Compound	Symmetry	Case	Method	Calculated energy band gap [eV]
WMo3Te8	P-6m2	-	rev-vdW-DF2	0.71
LaBiGa2O6	R32	-	PBEsol+U	2.31
AlTa₃C₂ MAX phase	-	+1% biaxial strain in the (0001) plane	r²SCAN	0.00
CuZrTi	#107	on the lattice of HfZrCu	PW91	0.00